Within rev-vdW-DF2, the reaction Ru(CH2CHCHCH2)(PhEt)* → Ru(cyclo[C(CHCH3)CHCHCHCHCH])(CH2CHCHCH2)* + H* on Ru(0001) precovered with 7.5 NH per nm² (1.59 nm² cell, PhEt: ethylbenzene) (remark: this method missed its lab check on clean surfaces' barriers; an adsorbate's ring lies on the surface, and has nearly left its metal; the layer has a lower arrangement that the search missed) is found to have an activation barrier from the adsorbed reactant of 0.53 eV. the reaction Rh(PF3)* → Rh* + PF3* on Rh(100) was studied in optB88-vdW//rev-vdW-DF2 (remark: the same calculation in rev-vdW-DF2 missed its lab check; a ligand is bound by another atom than usual; the saddle is mainly another motion than the bond's breaking), where its activation barrier from the adsorbed reactant equals 0.02 eV.